Simulation summary

[vdW-DF-cx] MoZn6 (space group Fm-3m, #225): Poisson's ratio (Voigt–Reuss–Hill average) = 0.302, longitudinal wave velocity of the polycrystalline aggregate = 4.918 km s⁻¹, transverse wave speed cT in a polycrystalline solid = 2.617 km s⁻¹, ΘD (elastic) = 349.8 K
[GGA-PBEsol] V3SnO8 (space group P2, #3), +0.75% biaxial strain in the (100) plane: calculated band gap = 0.00 eV